First-principles data

At the DFT (PBEsol) level, MoN (#160) shows a resistivity times mean free path, ρλ (in the basal plane) of 5.139 10⁻¹⁶ Ω m² and a resistivity times mean free path, ρλ (along c) of 39.52 10⁻¹⁶ Ω m². At the r2SCAN meta-GGA level, PtAu (R-3m) shows a resistivity times mean free path, ρλ (in the basal plane) of 7.500 10⁻¹⁶ Ω m² and a resistivity times mean free path, ρλ (along c) of 11.98 10⁻¹⁶ Ω m².